zincblende aluminum arsenide, under 2 GPa by PBE+D4 -> calculated minimum direct band gap 2.222 eV [observed: AlAs (zincblende, F-43m) at ambient pressure: smallest direct gap = 2.95 eV (300 K)]